Computed values

The (0001) surface of Hf3TaC4 in R-3m (ending in half a plane of Hf over C and Ta) was studied in r2SCAN, where its work function equals 3.51 eV.
Within HSE06, the vacancy–vacancy complex (V_{Mo}–V_{S}) in 2H-molybdenum disulfide in No. 194 is found to have a binding energy (positive if they attract) (Fermi level at the valence band's top) of 2.24 eV and a binding energy (positive if they attract) (between neutral defects) of 2.24 eV.
a beta-nickel oxalate(010) slab (outermost layer 2 O, subsurface C) was studied in r2SCAN+U, where its moment within spheres of topmost atoms (Ni) equals 1.69 μB.
Within r2SCAN+rVV10 with HSE06 band edges, N at the As position (N_{As}) in As4 Sr3 in No. 43 (site 16b, x/a = 0.09, y/b = 0.33, z/c = 0.48) is found to have a unpaired electrons (charge +1) of 1 and a unpaired electrons (charge 0) of 0.00.